| formula | symmetry | method | theoretical E_g (direct) [eV] |
|---|---|---|---|
| ordered BaN3Br0.5Cl0.5 | Pm, #6 | HSE06 | 5.578 |
| HgN2 (mercury nitride) | C2/m, #12 | HSEsol+SOC | 1.618 |